rev-vdW-DF2 predicts that the reaction Hf(CH3)(NH2)Cp2* → Hf(NH2)Cp2* + CH3* on Hf/N-terminated HfN(100) has a Hf-C bond length in the transition state (breaking bond) of 3.90 Å, a transition-state imaginary-mode wavenumber with immobile slab atoms, sign dropped of 159 cm-1, a Bader charge on the adsorbate in the transition state (net) of -1.09 e and a zero-point vibrational energy correction to the forward reaction barrier of -0.07 eV.